First-principles data

scission by HF(aq) with H3PO4(aq) of the Si–N bond in the Si(NHSiH3)2(NH2)-NHSiH3 cluster model of SiN_x, 3 further explicit waters, etchant at 1 mol/L, its parts already together, associative path by ωB97M-V/C-PCM//B3LYP-D4 (remark: this method missed its lab check; the change with temperature is unreliable; ωB97M-V's Si-N barriers are far below those from measured etch rates) => log10 of the Eyring rate constant per bond (s⁻¹) at 80 °C and 1 M preassociated etchant 4.8, log10 of the Eyring rate constant per bond (s⁻¹) at 160 °C and 1 M preassociated etchant 4.2
cleavage of the Y–O bond by HF in water for the YCl2(H2O)-OY(OH)2(H2O) cluster model of Y2O3, 3 further explicit waters, etchant at 1 mol/L, a path on which the metal first binds the new group by PBE0-D3(BJ)/SMD//B3LYP-D4 (remark: this method missed its lab check; the change with temperature is unreliable; another path, with a much lower barrier, may be taken instead; the metal has fewer neighbors than in many solids, so may react far more easily than its film; the metal may hold too few waters; ωB97M-V's barriers on metals are below measured ones; forms with a further bridge, which can be much lower, were left out) => common logarithm of the transition-state theory (TST) rate per bond per second in 1 molar etchant at 80 °C 6.4